Computed values

When monoclinic Ag2CuFr3Sb2 (space group C2/m, #12) is calculated with HSE06 (remark: doubtful: the cell and its end members may not have kept one structure), the mixing enthalpy with respect to R-3m Fr3Ag3Sb2 and R-3m Fr3Cu3Sb2 is 0.206 meV atom⁻¹.